Compound & Symmetry & Case & Method & Result \\
\hline
hexagonal Hf$_{2}$S & P6$_{3}$/mmc & +0.75% [0001]/[11-20] shear strain & SOGGA & density of states within about 0.2 eV of the Fermi energy 0.442 states/eV per atom; total energy per atom referenced to zero strain 0.352 meV per atom; τ$_{shear}$ 0.812 GPa \\
tetragonal GaZnPt$_{2}$Ca & P4/nmm & - & LDA & density of states within about 0.2 eV of the Fermi energy 0.373 states/eV per atom \\
Pd5Ni2Sb & I4/mmm & - & LDA & density of states within about 0.2 eV of the Fermi energy 1.172 states/eV per atom; spin polarisation in the vicinity of the Fermi level -67.87 %; highest spin moment of any atom 0.556 μ_B \\
hexagonal SnGaY & P6/mmm & - & AM05 & density of states within about 0.2 eV of the Fermi energy 0.458 states/eV per atom \\